First-principles data

Q: What does r²SCAN+rVV10 give for the 119Sn Mössbauer spectrum of C₁₀H₈N₂O₇P₂Sn₃ in P1̄?
A: The mean isomer shift against CaSnO3 or SnO2 is 2.95 mm/s.